In experiments on Fe2O3 (hematite, R-3c), the static permittivity is 25 (mineral). Calculations on epsilon-iron(III) oxide with r2SCAN+U and HSE06 yield a static dielectric constant of 20.9.
With r2SCAN and r2SCAN+rVV10, we obtain for YZnInTe$_3$ (Pnma) a static dielectric constant of 27.9.
Calculations on BiCuW$_2$O$_8$ (P$\bar{1}$) with r2SCAN yield a static dielectric constant of 43.6.
With r2SCAN, we obtain for cesium metaborate (R$\bar{3}$c) a static dielectric constant of 7.6.
Calculations on Rb3PS4 (Pnma) with r2SCAN and r2SCAN+rVV10 yield a static dielectric constant of 7.0.
Calculations on ferruccite (sodium fluoroborate) (Cmcm) with r2SCAN yield a static dielectric constant of 4.1.
Calculations on CoGa$_2$Se$_4$ (I$\bar{4}$) with r2SCAN and PBEsol+U yield a static dielectric constant of 11.1.
With r2SCAN, we obtain for Sn$_4$OF$_6$ (P2$_1$2$_1$2$_1$) a static dielectric constant of 12.3.
With r2SCAN, we obtain for Ga$_3$AlN$_4$ (Cm) a static dielectric constant of 9.4.
With r2SCAN+U and HSE06, we obtain for Cs$_2$NaCrF$_6$ (R$\bar{3}$m) a static dielectric constant of 6.1.
With r2SCAN, we obtain for Ag$_5$AuF$_4$ (Cm) a static dielectric constant of 10.9.
Calculations on BaCr(PO4)2 (P-3) with r2SCAN+U and HSE06 yield a static dielectric constant of 12.6.
With r2SCAN+rVV10 and PBEsol+U, we obtain for CsMnBi (P4/nmm) a static dielectric constant of 12.8.
With r2SCAN and r2SCAN+rVV10, we obtain for Ba$_2$GaAsO (P2$_1$/m) a static dielectric constant of 23.7.
Calculations on SrRu$_2$O$_6$ (P$\bar{3}$1m) with PBEsol+U yield a static dielectric constant of 18.8.
With r2SCAN, we obtain for SrCu2GeSe4 (Ama2) a static dielectric constant of 12.2.